With r²SCAN+rVV10, we obtain for Cmcm YGe(111) on Cmcm YSi(111) a work per unit area to separate the interface into two free surfaces of 2.52 J/m^2, a closest atomic contact across the interface of 2.56 Å and a contact potential difference V_CPD of 0.0800 eV.
Calculations on monoclinic Cu₂SiS₃(010) with a tetragonal WSi₂(001) overlayer with r²SCAN+rVV10 yield a closest atomic contact across the interface of 2.18 Å and an interface dipole potential of -0.421 eV.
With r²SCAN+rVV10, we obtain for orthorhombic CsPbBr₃(010) with a trigonal Ag₂BaS₂(10-11) overlayer a work per unit area to separate the interface into two free surfaces of 0.510 J/m^2, a closest atomic contact across the interface of 2.91 Å and an interface dipole potential of -0.737 eV.
Calculations on cubic TiCoSb(110) with a TiO₂(110) [P4₂/mnm] overlayer with r²SCAN+rVV10 yield a work per unit area to separate the interface into two free surfaces of 1.24 J/m^2, a closest atomic contact across the interface of 1.96 Å and an interface dipole potential of 0.717 eV.
With r²SCAN+rVV10, we obtain for cubic YB₆(111) with a hexagonal Ti(0001) overlayer a work per unit area to separate the interface into two free surfaces of 4.44 J/m^2, a closest atomic contact across the interface of 2.39 Å and a contact potential difference V_CPD of 0.517 eV.
Calculations on trigonal Ag₂BaS₂(0001) with a tetragonal BaO₂(001) overlayer, coincidence cell 3 with r²SCAN+rVV10 yield a work per unit area to separate the interface into two free surfaces of 0.638 J/m^2, a closest atomic contact across the interface of 2.39 Å and an interface dipole potential of -0.742 eV.
With r²SCAN with HSE06 band edges, we obtain for Pt2Si on InGaAs2(001) (remark: this method failed a lab check: a barrier's change between two contacts on one III–V crystal; this method failed a lab check: a barrier's change between two nitrides or other such compounds on Si or Ge) an n-type Schottky barrier of 0.154 eV and a p-type Schottky barrier of 0.365 eV.
With HSE06 with r²SCAN's spin-orbit shift, we obtain for 1L-MoSeTe/1L-Mo₀.₅W₀.₅S₂ a theoretical energy gap of Mo₀.₅W₀.₅S₂ of 2.05 eV and a theoretical energy gap of MoSeTe of 1.59 eV.